Calculated properties

Task: estimate the r²SCAN result for Sc2Fe3Al (R-3m, No. 166).
Answer: magnetic moment 0.00 μB per atom

Task: estimate the r²SCAN result for SrNi2In (R3m, No. 160).
Answer: magnetic moment 0.17 μB per atom

Q: What does r²SCAN give for NaCePd2In4 (Amm2, No. 38)?
A: The magnetic moment is 0.14 μB per atom.

Task: estimate the r2SCAN+U result for MnSnF6 (Fm-3m, No. 225).
Answer: magnetic moment 0.00 μB per atom

Task: estimate the r2SCAN+U result for CuCrAsO6 (P42nm, No. 102).
Answer: magnetic moment 0.00 μB per atom

Task: estimate the r²SCAN result for Ba3InGa (C2/m, No. 12).
Answer: magnetic moment 0.03 μB per atom

Task: estimate the r2SCAN+U result for Cr2PaTiO8 (I-4m2, No. 119).
Answer: magnetic moment 0.42 μB per atom

Q: What does r2SCAN+U give for Sr3Mn2O6 (R-3c)?
A: The magnetic moment is 0.18 μB per atom.

Q: What does r2SCAN+U give for Mn2ZrTaO8 (Cmmm, No. 65)?
A: The magnetic moment is 0.00 μB per atom.

Task: estimate the r2SCAN+U+rVV10 result for TlCdFe2I8 (P1, No. 1).
Answer: magnetic moment 0.00 μB per atom

Task: estimate the r²SCAN result for Pd14CuAg (Amm2, No. 38).
Answer: magnetic moment 0.30 μB per atom

Task: estimate the r2SCAN+rVV10 result for Tl2MgUTe4 (P2/m, No. 10).
Answer: magnetic moment 0.00 μB per atom